Calculated properties

We ran r2SCAN on FePd6Au in P4/mmm and found that its density is 12.35 g/cm³ and its states at Fermi level is 0.73 per eV per atom.
When LiBe3AlC2H2 in P63mc is calculated with r2SCAN, the volume is 9 Å³/atom.
When Cs2CuGaCl6 in Fm-3m is calculated with HSEsol, the calculated band gap is 1.3 eV.
We ran r2SCAN on Be2SiON2 in I-4m2 and found that its density is 3.18 g/cm³, its energy above competing phases is 31 meV/atom and its cohesive energy is 6.01 eV/atom.
We ran r2SCAN+rVV10 on YBiCo2Se5 in Pm and found that its energy of formation is -0.8 eV/atom.
When orthorhombic perovskite CeMnO3 is calculated with a test of r2SCAN+U's magnetic order (no splitting calculated) (remark: not an altermagnet), the mean altermagnetic splitting in HSE06 is 0.000 eV.
When GeSbAsSe5 in C2 is calculated with r2SCAN+rVV10, the volume is 27 Å³/atom.
When Fe4CoNiPd2Al8 in P3m1 is calculated with r2SCAN+rVV10 (remark: the magnetic order is undecided), the net moment is 0.6 μB/atom.